First-principles data

HSE predicts that Ba2SrSO6 in Fm-3m (remark: doubtful) has a harmonic mean of the directional hole effective masses of 2.118 m_0.

r²SCAN gives beryllium zinc cadmium selenide (BeZnCd2Se4) in P-42m a harmonic mean of the directional hole effective masses of 0.330 m_0 and a frequency of the highest optical mode at Γ in the computed cell of 421.3 1/cm.

optB88-vdW predicts that YInSSe in R3m has a harmonic mean of the directional hole effective masses of 0.306 m_0.

GGA-PBEsol gives CaZnAsF in P4/nmm (remark: doubtful) a harmonic mean of the directional hole effective masses of 0.343 m_0, a ν_VRH of 0.281, a vt (polycrystal) of 2.616 km/s and an elastic Debye temperature θD of 337.6 K.

GFN1-xTB (tight binding) gives GeSi11 in Pmm2 a harmonic mean of the directional hole effective masses of 0.287 m_0, a shear modulus (VRH average) of 45.60 GPa, a Young's modulus (Voigt–Reuss–Hill average) of 115.6 GPa, a ν_VRH of 0.268 and a Vickers hardness (empirical model) of 6.885 GPa.

r2SCAN+D3(BJ) gives magnesium bismuth fluoride (MgBi2F8) in C2/m a harmonic mean of the directional hole effective masses of 1.792 m_0 and a frequency of the highest optical mode at Γ in the computed cell of 538.7 1/cm.

DFT-LDA predicts that SnGe3SeTe3 in R3m has a harmonic mean of the directional hole effective masses of 0.126 m_0.

GGA-PBEsol gives lithium potassium molybdenum oxide (LiKMoO4) in I-4 (remark: doubtful) a harmonic mean of the directional hole effective masses of 5.434 m_0.

PBEsol+D3(BJ) predicts that potassium lithium telluride (KLiTe) in P4/nmm (remark: doubtful) has a harmonic mean of the directional hole effective masses of 0.584 m_0.

DFT-LDA gives NaTlCaS2 in C2/m a harmonic mean of the directional hole effective masses of 0.721 m_0.

GGA-PBEsol gives MgBeGe2As4 in I-4 a harmonic mean of the directional hole effective masses of 0.159 m_0, a shear modulus (VRH average) of 34.61 GPa, a Young's modulus (Voigt–Reuss–Hill average) of 88.18 GPa, a second-order elastic constant C11 of 95.04 GPa and a second-order elastic constant C12 of 48.90 GPa.

N12 gives indium tantalum niobium oxide (In2TaNbO8) in P2 (remark: doubtful) a harmonic mean of the directional hole effective masses of 2.148 m_0.

DFT-LDA gives SrYAgSe3 in Cmcm a harmonic mean of the directional hole effective masses of 0.341 m_0.

r2SCAN+rVV10 gives CoSbS4 in C2/m (remark: doubtful) a harmonic mean of the directional hole effective masses of 0.772 m_0.

GGA-PBEsol gives lead tin cadmium selenide (Pb2SnCdSe4) in Pm a harmonic mean of the directional hole effective masses of 0.366 m_0.

TASK predicts that cesium rubidium calcium chloride (CsRbCaCl4) in I4mm (remark: doubtful) has a harmonic mean of the directional hole effective masses of 3.744 m_0.

DFT-LDA predicts that CaAlAsO in P63mc has a harmonic mean of the directional hole effective masses of 0.319 m_0.

TM gives zinc scandium tin nitride (ZnSc2SnN4) in I-4 (remark: doubtful) a harmonic mean of the directional hole effective masses of 2.206 m_0.

r²SCAN gives strontium hexafluorogermanate in Fm-3m (remark: doubtful) a harmonic mean of the directional hole effective masses of 6.629 m_0.

GGA-PBEsol predicts that Li2GeMoN4 in I-4 (remark: doubtful) has a harmonic mean of the directional hole effective masses of 1.283 m_0.

GGA-PBEsol predicts that PbLaO2F in P21/m has a harmonic mean of the directional hole effective masses of 1.248 m_0, a shear modulus (VRH average) of 20.72 GPa, a Young's modulus (Voigt–Reuss–Hill average) of 53.21 GPa, a ν_VRH of 0.284 and an isotropic aggregate VP of 3.181 km/s.

GGA-PBEsol gives CaTlSbBr2F4 in C2 (remark: doubtful) a harmonic mean of the directional hole effective masses of 0.992 m_0.

r2SCAN+D3(BJ)-ATM predicts that AlGa3O4 in C2 (remark: doubtful) has a harmonic mean of the directional hole effective masses of 0.749 m_0.

r2SCAN+D3(BJ)-ATM predicts that ScZn2BiO6 in R3 (remark: doubtful) has a harmonic mean of the directional hole effective masses of 3.388 m_0.